First-principles data

ωB97M-V//ωB97X-D3(BJ) gives the gas-phase EI fragmentation pathway VOF3 + e⁻ → VOF2 + F⁺ + 2e⁻ (remark: not checked against measurements) a thermodynamic threshold energy at 0 K of 22.19 eV. optB88-vdW//r2SCAN+rVV10 predicts that HfCl4 adsorbed on a full inhibitor layer of hexafluoroacetylacetone (enol) (bound by Hhfac + NH2* → C5HO2F6* + NH3; 1.7 per nm²) on amorphous Si3N4, surface groups: 4.3 NH2/nm² + 4.3 NH/nm² (1.16 nm² of surface per supercell) (remark: not checked against measurements; one patch of a glass that a learned potential made; the slab has a lower form) has an energy of molecular adsorption, with negative values meaning bound of -0.83 eV. r2SCAN with semicore states gives an O atom (bonded to 1 In and 2 Ga at 1.86 to 2.23 Å) in amorphous InGaZnO4 with a low mass density of 4.75 g cm⁻³ (quenched, defect-free, sample ID 5) (remark: such values missed their lab check; a learned potential made the glass) a C_Q(¹⁷O) of 4.81 MHz. ωB97M-V//r2SCAN+rVV10 gives Si(nPr)Cl3 adsorbed on hydroxylated monoclinic HfO2(-111), with 2.3 terminal OH and 2.3 bridging OH per nm² (coverage 0.76 per nm², reacted: split into SiC3H7Cl2 (on Hf and O) and Cl (on Hf), 1 Si-Cl bond opened) (remark: not checked against measurements; other products may be lower) an energy of reactive adsorption from the gas phase, negative for exothermic adsorption of -2.64 eV. HSE06-D3//r2SCAN+rVV10 predicts that atomic F adsorbed on Si0.5Ge0.5(100)-(2×1), with one Cl on each dimer atom (θ = 0.82 nm⁻²) (remark: not checked against measurements; one random arrangement of the alloy; a bond of the surface opens) has an adsorbate binding energy Eb (more negative = stronger binding) of -3.79 eV and an adsorption energy with respect to 1/2 F2(g) of -3.02 eV. RPBE//rev-vdW-DF2 gives SiF2(a) → SiF(a) + F(a) on CoSi(100)-Co/Si (remark: not checked against measurements) a ΔrE for separately adsorbed species of 0.63 eV. rev-vdW-DF2 gives splitting of chemisorbed SiBr2I into adsorbed SiBr2 and an iodine adatom on Si-terminated WSi2(112) with the tetragonal structure (remark: not checked against measurements) a ΔrE for separately adsorbed species of -0.51 eV. transition-state theory on r2SCAN+rVV10 gives MoOCl4 adsorbed on a full inhibitor layer of pyridine (bound by pyridine → C5H4N* + ½ H2; 4.6 per nm²) on Mo (110), bare (lateral cell area 1.54 nm², under 10 Pa of gas) (remark: not checked against measurements; each molecule is taken to wait as the bound ion; the adsorbed precursor is ionized, so this holds only at about one per cell; with estimated vibrations) a common logarithm of the fraction of sites occupied by the intact molecule at equilibrium at 400 °C, disregarding reactions of 0.0.